DFT results

crystal, space group, case, theory, remark, result
H6PNO4, I-42d, "C substituting for N, 1 in 4", GGA-PBEsol, -, net μ_spin per cell 1 μ_B; maximum atom-resolved spin moment 0.100 μ_B
Ta6AlGe, Pm-3, "neutral C interstitial, 32-atom cell, from the pure elements", OFR2, doubtful: it includes the strain energy of another functional's geometry, energy of formation 0.80 eV
intermetallic CoNiAl₁₂, P1̄, -, MACE-MPA-0 (machine-learned potential), -, vt (polycrystal) 2.950 km s⁻¹; elastic Debye temperature θD 397.3 K
La3Pt2In3, P-62m, -, r²SCAN, -, atomic volume 26.5 Å3/atom
Y₈SiBi₃Te₄, R3̄m, "neutral Y antisite on the Te site (site 1 of 2), 32-atom host supercell", HSE06, -, density of states N(E) averaged over approximately EF ± 0.4 eV 0.398 states/eV per atom
AgAu3Sn, C2/c, "neutral Sn vacancy, 30-atom cell, from the pure elements", PET-OMAD-S (machine-learned potential), -, energy of formation 1.13 eV
YScCu2Te4, P2/m, "La substituting for Y, 1 in 4", HSE06, -, calculated widest gap in the density of states around EF 0.894 eV; calculated E_gap (HOMO-LUMO) 0.894 eV
intermetallic YNi₂Cu₄, I4/mmm, "(101) slab, 3.8 Å slab", HSE06, -, density of states N(E) averaged over approximately EF ± 0.2 eV 0.297 states/eV per atom
Ba, -, "(0001) film, about 14 Å thick, with Eu for the outermost Ba", HSE06, -, total magnetic moment per atom 3.85 μ_B/atom
Fr₂TaOCl₅, I4mm, "(100) slab, 3.5 Å slab", GGA-PBEsol, -, IP 6.45 eV
rock-salt InSe, Fm-3m, "Sc substituting for In, 3.7% Sc", r²SCAN, "doubtful: the k-mesh, or the interpolation on it, may be too coarse", density of states N(E) averaged over approximately EF ± 0.4 eV 0.361 states/eV per atom
K₂Se₅ (potassium selenide), C2/m, "(110) slab, 12.3 Å slab", LDA, doubtful: it includes the strain energy of another functional's geometry, surface energy γ 0.28 J m⁻²
Bi₂Sb₄SeTe₈, Cm, "free-standing 2D crystal, 2-layer slab", r2SCAN+D3(BJ), -, hole effective mass mh* harmonically averaged over directions 0.804 m₀
Ti₄Ni₂P₃ (titanium nickel phosphide), Amm2, -, HSE06, -, density of states N(E) averaged over approximately EF ± 0.2 eV 0.360 states/eV per atom
LaCu₂O₄ (lanthanum copper oxide), I4₁/a, -, MACE-MPA-0 (machine-learned potential), -, atomic volume 12.3 Å3/atom
intermetallic Co₅Pd, P3̄m1, "(101̄0) slab, 4.4 Å slab", GGA-PBEsol, -, surface energy γ 2.51 J m⁻²